According to optB88-vdW//rev-vdW-DF2, the reaction CH2OH* → HCHO* + H* on Mo(110) (remark: the same calculation in rev-vdW-DF2 missed its lab check) has an activation energy (E<sub>a</sub>) relative to the adsorbed reactant state of 0.70 eV.
According to rev-vdW-DF2//r2SCAN+rVV10, the etch step (*Ge)2(*GeCl)GeCl → (*Ge)2GeCl2 + *Ge (Cl moving from its neighbour; once the site has reacted with 1 Cl2) on bare Ge(100), with buckled dimers (p(2×2)) (1.28 nm² cell) (remark: r2SCAN+rVV10 missed its lab check on barriers) has an activation barrier of 1.24 eV.
According to r2SCAN+rVV10 on rescaled rev-vdW-DF2 geometries, a single substitutional B impurity in the surface plane of Pt(111) (off-site relaxation of B) (remark: the same calculation in rev-vdW-DF2 missed its lab check on pure metals) has an E<sub>subst</sub> for B replacing Pt, with μ(B) = E(BH<sub>3</sub>, gas) − (3/2)E(H<sub>2</sub>, gas) and μ(Pt) = E(solid Pt) per atom of -1.04 eV and a solute segregation energy (zero at the corresponding site 4.6 Å deep, negative where this site is more stable) of 0.02 eV.
At the B3LYP-D4/C-PCM level, the fourth transition state in the aqueous cleavage of the Si-O bond of SiF2-O in the ring SiF2O(SiH2O)4 (a cluster model of SiO2) by F⁻ (3 further explicit waters, etchant at 1 mol/L, associative path; at this point: Si-O breaks) shows a distance between the central Si and the leaving O of 3.098 angstrom and an imaginary frequency magnitude of 49 cm⁻¹.
At the RPBE-D3//r2SCAN+rVV10 level, butanal adsorbed on α-cristobalite SiO2(101) with 2.4 OSiMe3 and 2.4 OH per nm² (coverage 0.61 per nm², intact) (remark: not checked against measurements; distant slab atoms move, so it may depend on the cell's size; one of several forms of this termination; at best metastable, as a reacted form is lower in r2SCAN+rVV10) shows an electronic adsorption energy ΔE<sub>ads</sub>, exothermic negative of -0.64 eV.
At the a mean-field microkinetic model on r2SCAN+rVV10//rev-vdW-DF2 (worse than guessing on published processes) level, thermal ALD of CuAl2 on Al-terminated θ-CuAl2(001) from Cu(P(CH3)3)Cp, then Al(N(CH3)2)3, then H2 (doses: 10 Pa for 2 s then 100 Pa for 10 s then 100 Pa for 10 s, with 5 s purges) (remark: this model missed its lab check; the precursor already loosens a ligand as it lands; the model has no sink for the precursor's carbon, so any that stays limits growth; saturation is unsure, as dense layers rebuild the surface; self-limited growth, off the film's composition, with solid C favoured; not yet steady) shows a net areal density of Al atoms added per cycle at 400 °C of 0.00 atoms/nm² and a net areal density of Cu atoms added per cycle at 400 °C of 0.37 atoms/nm².
According to LAK on r2SCAN geometries, an O atom (bonded to 2 In, 1 Ga and 1 Zn; 3.14 Å from the defect) at interstitial H (charge -1; as a hydroxyl; nearest metals Ga at 2.5 Å, Ga at 2.6 Å, Zn at 2.6 Å, Ga at 2.8 Å and Zn at 2.9 Å) in a-InGaZnO<sub>4</sub> model prepared by cooling at 270 K/ps (remark: such values missed their lab check; a learned potential made the glass; it may ionize in a larger cell; metals trap two of the electrons, and in HSE06 such forms are almost never as stable as charge +1) has a C_Q (e²qQ/h) of ¹⁷O of -2.53 MHz.
At the detailed balance with unit sticking on rev-vdW-DF2 level, SiCl2F2 adsorbed on Si-terminated NbSi2(10-12) (remark: this method missed its lab check on binding energies) shows a log10 of the thermal desorption rate constant k<sub>des</sub> in s⁻¹ at 200 °C of 13.2, a log10 of the thermal desorption rate constant k<sub>des</sub> in s⁻¹ at 300 °C of 13.6 and a log10 of the thermal desorption rate constant k<sub>des</sub> in s⁻¹ at 400 °C of 13.8.
According to harmonic transition-state theory on r2SCAN+rVV10//rev-vdW-DF2, CH<sub>3</sub>CH<sub>2</sub>CH<sub>2</sub>C* ⟶ CH<sub>3</sub>CH<sub>2</sub>CHC* + H* at the Al-terminated (110) facet of γ-phase TiAl (remark: the same calculation in rev-vdW-DF2 missed its lab check on barriers; the slab's lower magnetic state isn't used) has a log₁₀ of the forward rate constant k<sub>f</sub> (s⁻¹) at 200 °C of 4.2, a log₁₀ of the forward rate constant k<sub>f</sub> (s⁻¹) at 300 °C of 5.7, a log₁₀ of the forward rate constant k<sub>f</sub> (s⁻¹) at 400 °C of 6.7 and a 300 °C reverse rate constant per site at unit coverages, log10(k/s⁻¹) of 4.6.
According to r²SCAN, Hf<sub>0.5</sub>Zr<sub>0.5</sub>O<sub>2</sub>:(In,Nb) in the polar Pca2₁ phase, on 12.5% and 12.5% of cation sites respectively (fully relaxed at zero stress, one Hf<sub>12</sub>Zr<sub>12</sub>In<sub>4</sub>Nb<sub>4</sub>O<sub>64</sub> special quasirandom structure, uniform switching path that exchanges the polar and spacer layers) (remark: not checked against measurements; another path to the same state is lower) has a polarization switching barrier of 36.6 meV per formula unit.
At the rev-vdW-DF2 level, NH-covered Al/Ir-terminated IrAl(110) (in-plane cell area 1.02 nm²) (remark: the surface itself rearranges) shows a work function of the adsorbate-covered surface at 13.7 per nm² of 3.79 eV and an average QTAIM (Bader) charge per adsorbate at 13.7 nm⁻² of -1.17 e.
According to B2GP-PLYP-D3(BJ)//ωB97X-D3(BJ), gaseous YOBr (name: bromooxoyttrium) (remark: not checked against measurements) has an ionisation energy (vertical) of 9.50 eV, an adiabatic ionization energy (AIE) of 9.03 eV, an EA_vert of 1.31 eV, an electron affinity E(optimized neutral) − E(optimized anion) of 1.44 eV and an E(neutral) − E(anion) at the anion's equilibrium geometry of 1.44 eV.
According to scalar-relativistic MP2, an isolated pair of neutral Na and As atoms (lowest electronic state found, relative to the separate atoms) (remark: not checked against measurements) has an interaction potential at an internuclear distance of 1.1 Å of 38.27 eV, an interaction potential at an internuclear distance of 1.2 Å of 25.91 eV, an interaction potential at an internuclear distance of 1.3 Å of 18.08 eV, an interaction potential at an internuclear distance of 1.4 Å of 12.93 eV, an interaction potential at an internuclear distance of 1.5 Å of 9.404 eV and an interaction potential at an internuclear distance of 1.6 Å of 6.936 eV.
At the PBEsol ΔSCF on r2SCAN+rVV10 geometries level, a surface Ni atom (bonded to 4 Si, and to Cl and Hf of the adsorbate; 0.3 Å above the adsorbate-free surface's top heavy atom) beside intact adsorbed HfCl4 on pristine (010) facet of Pnma NiSi (smallest lattice constant b) (surface concentration Γ = 0.89 nm⁻²) (remark: its lab check passed, but had no case like this; the thin slab distorts; the surface is metastable, as it has a lower form; its calibration, in a metal, may not carry over) shows a Ni 2p3/2 core-electron binding energy (CEBE) from E<sub>F</sub> on a scale anchored to one measured line of 852.96 eV.
According to B2GP-PLYP-D3(BJ)//ωB97X-D3(BJ), gaseous WO2I2 (name: diiododioxotungsten) (remark: not checked against measurements; probably a little low, as the bonds to iodine come out too short) has an EA_vert of 1.72 eV and an E(neutral) − E(anion) at the anion's equilibrium geometry of 2.52 eV.
At the scalar-relativistic ωB97M-V level, a single gas-phase pair of neutral Nb and Ru atoms (lowest state found, classical two-body scattering using the repulsive portion of V(R), COM collision energy) (remark: not checked against measurements) shows a cross section for momentum transfer at an energy of 100 eV of 4.34 Å², a cross section for momentum transfer at an energy of 300 eV of 2.96 Å², a cross section for momentum transfer at an energy of 1000 eV of 1.75 Å² and a cross section for momentum transfer at an energy of 3000 eV of 0.929 Å².
According to ωB97M-V/SMD//B3LYP-D4, the aqueous cleavage of the Ge-Ge bond of Ge(GeH3)3-GeH3 (a cluster model of germanium) by F⁻ (3 further explicit waters, etchant at 1 mol/L, direct path with no adduct) (remark: this method missed its lab check) has an electronic energy of the entrance-channel complex relative to the separated-reactant asymptote of -27.2 kJ mol⁻¹, an electronic energy of the first transition state relative to the separated reactants (Ge-F forms and Ge-Ge breaks) of 82.7 kJ/mol, an electronic energy of the intermediate (bond cleaved, new group on the center) relative to the separated reactants of 81.7 kJ mol⁻¹, an electronic energy of the second transition state relative to the separated reactants (Ge-O forms and H transfer) of 122.1 kJ/mol and an electronic energy of the post-reaction complex with respect to the separated reactants of 32.0 kJ mol⁻¹.
According to r²SCAN, oxygen interstitial defect in amorphous In-Ga-Zn oxide of metal composition In:Ga:Zn = 3:1:2 (at a site where it rests at charge 0 as a peroxide ion, with O bonded to Ga at 1.95 Å, Zn at 2.38 Å, and O bonded to Zn at 1.98 Å, In at 2.40 Å, In at 2.50 Å) (remark: a learned potential made the glass; not checked against measurements, and a related check on crystals missed; the RPA puts such levels lower in energy; one site in one model; includes a lasting rearrangement of the glass) has a transition level ε(0/2-) measured down from the CBM of 0.59 eV.
At the r²SCAN level, diffusion of the Ni vacancy along the coincidence interface of Si-terminated NiSi2(111) with Si-terminated 3C-SiC(111) (9:13 coincidence cell, rotation angle 13.9°, SiC strained by 2.9% and 2.9%) (remark: this method missed its lab check; an idealized interface) shows a ΔE<sub>m</sub> ([-101]) of 1.86 eV, a ΔE<sub>m</sub> ([1-21]) of 1.86 eV, a lowest-direction migration energy relative to bulk of -0.37 eV and a migration barrier in the easiest direction minus the bulk's, plus the segregation energy of -0.95 eV.
According to r2SCAN-D4//ωB97X-D3(BJ), the gas-phase dissociative ionization e⁻ + Ir(C5Me5)(cod) → Ir(cod)⁺ + C5Me5 + 2 e⁻ (cod: 1,5-cyclooctadiene) (remark: not checked against measurements) has a thermodynamic energy threshold E<sub>thr</sub> at 0 K of 10.59 eV.
At the r2SCAN on r2SCAN+rVV10 geometries level, a (10-10) slab in vacuum with 6 cation layers cleaved from bulk wurtzite GaN (space group P6_3mc) (2×1 supercell, 5 H<sub>2</sub>O adsorbed on each surface per 33 Å² cell) (remark: the same calculation in r2SCAN+rVV10 missed its lab check) shows a surface energy (mean of both faces, relative to the crystal and free H2O at 0 K) of -1.52 J/m^2 and an integral adsorption energy per H<sub>2</sub>O, starting from the uncovered film (negative for exothermic uptake) of -1.402 eV.
At the r2SCAN ΔSCF on r2SCAN+rVV10 geometries level, a surface N atom (bonded to 2 H and Si, and to Hf of the adsorbate; 0.1 Å above the adsorbate-free surface's top heavy atom) beside intact adsorbed Hf(OMe)4 on a-Si<sub>3</sub>N<sub>4</sub> with 4.3 NH<sub>2</sub>/nm² and 4.3 NH/nm² (surface concentration Γ = 0.86 nm⁻²) (remark: its lab check passed, but had no case like this; one small patch, and a learned potential made the glass; the surface is metastable, as it has a lower form) shows a N 1s binding energy (referenced to the vacuum level of the adsorbate-free surface, calibrated to one measured line) of 403.41 eV, a N 1s binding energy shift relative to the substrate peak of 2.39 eV, a N 1s core-level shift excluding final-state screening, relative to the same line of the substrate of 1.62 eV and a N 1s core-level shift from the substrate line (final-state part only) of 0.77 eV.
At the r2SCAN with semicore states level, an O atom (bonded to 2 In, 1 Ga and 1 Zn at 1.82 to 2.36 Å) in amorphous phase of In-Ga-Zn-O with 2:1:2 cation stoichiometry (sample 2, generated by quenching, no defect introduced) (remark: such values missed their lab check; a learned potential made the glass) shows a C_Q (e²qQ/h) of ¹⁷O of 2.56 MHz.
At the transition-state theory on r2SCAN+rVV10 level, the reaction Ge2H6(g) → GeH3* + GeH3* (dissociative adsorption; GeH3 goes to the Si rest atom and GeH3 to the Si adatom) at an adatom and the nearest rest atom (bare Si and bare Si) on clean adatom-covered Si(111)-(2×2) surface (A = 1.54 nm² per surface cell) (remark: this method missed its lab check on barriers) shows a log10 k (s⁻¹) for barrier crossing from the adsorbed state, 800 °C of 9.6 and a log10 k (s⁻¹) for barrier crossing from the adsorbed state, 1000 °C of 10.0.
According to rev-vdW-DF2//r2SCAN+rVV10, the ligand transfer O* + CCl4 → O-CCl3* + Cl*, which hands Cl to a top Ti atom (originally bonded to 5 O) on uncovered (110) surface of TiO<sub>2</sub> in the rutile structure (surface area of 1.15 nm² per cell) (remark: not checked against measurements; sensitive to the slab's thickness; the saddle may be that of another motion) has a reaction barrier with respect to the adsorbed reactant of 1.10 eV, a saddle-point energy relative to the separated reactants of 0.52 eV and an overall energy barrier (largest energy rise from any state to any later state) of 1.10 eV.
According to PBE0-D3(BJ), gaseous PBr3 has a P-Br bond length (central atom to ligand) of 2.221 angstrom, an IAO net atomic charge on the central phosphorus atom of 0.50 e and a net atomic charge of the central phosphorus atom by Bader partitioning of 1.01 e.
At the ωB97M-V//PBE0-D3(BJ) level, the gas-phase reaction Ti(NMe2)4 + H2 → TiH(NMe2)3 + HNMe2 (remark: not checked against measurements) shows a one-step enthalpic barrier at 298 K, measured from the isolated reactants of 113.2 kJ mol⁻¹, a single-step activation free energy from separated reactants at 298 K and 1 bar of 155 kJ mol⁻¹, a single-step activation free energy from separated reactants at 500 K and 1 bar of 182 kJ mol⁻¹ and a single-step activation free energy from separated reactants at 700 K and 1 bar of 209 kJ mol⁻¹.
According to r2SCAN+rVV10, the reaction [C2H5S]* + Hf(NMe2)4 → NMe2* + [C2H5S]Hf(NMe2)3 (Hf(NMe2)4 = tetrakis(dimethylamido)hafnium) at a full inhibitor layer of ethanethiol (bound by EtSH → C2H5S* + ½ H2; 6.1 per nm²) on clean Cu(111) (A = 1.48 nm² per cell) (remark: not checked against measurements; a higher saddle may lie on the way; a surface atom is drawn up, over an unknown barrier; an inhibitor lifts off the surface, over an unknown barrier; from a constrained structure, not a true saddle; includes a rearrangement of the surface; the top may be a constrained point on the way into the layer) has a ΔE‡ relative to the separated reactants of 2.50 eV.
According to rev-vdW-DF2, the band of the O-H stretch of hydrogen-bonded OH bonded to Si (one mode per cell) at the reacting site after the step O-H* + SiMe3(NMe2) → O-SiMe3* + HNMe2 on 4H-SiC(0001) with 1 ML of OH atop the surface Si atoms (in-plane cell area of 1.0 nm²) (remark: not checked against measurements; an idealized termination; the product may have lower forms) has an infrared band strength per cell for out-of-plane polarisation of 76 km/mol.
According to r2SCAN+rVV10, B1-phase GaN with Ca occupying 4.17% and Zr occupying 4.17% of cation sites (zero external stress, random alloy modelled by one Ga<sub>44</sub>Ca<sub>2</sub>Zr<sub>2</sub>N<sub>48</sub> SQS) (remark: this method missed its lab check) has a relative energy with respect to the wurtzite phase of 736.3 meV per formula unit.
According to detailed balance with unit sticking on r2SCAN+rVV10//rev-vdW-DF2, atomic Cl adsorbed on Si/Ti-terminated C54-TiSi2(131) (axes a < b < c) (remark: the same calculation in rev-vdW-DF2 missed its lab check on binding energies) has a log10 of the thermal desorption rate constant k<sub>des</sub> in s⁻¹ at 200 °C of -31.9, a log10 of the thermal desorption rate constant k<sub>des</sub> in s⁻¹ at 300 °C of -23.9 and a log10 of the thermal desorption rate constant k<sub>des</sub> in s⁻¹ at 400 °C of -18.3.
At the DFT-LDA level, antipolar orthorhombic Pbca HfO<sub>2</sub> with a cadmium cation fraction of 6.25% and a compensating oxygen-vacancy concentration of 3.12% of O sites (zero external stress, random alloy modelled by one Hf<sub>30</sub>Cd<sub>2</sub>O<sub>62</sub> SQS) (remark: not checked against measurements) shows a smallest pseudocubic lattice constant of 4.942 angstrom, a pseudocubic lattice parameter b<sub>pc</sub>, with a<sub>pc</sub> ≤ b<sub>pc</sub> ≤ c<sub>pc</sub> of 5.037 angstrom and a largest pseudocubic lattice parameter of 5.187 angstrom.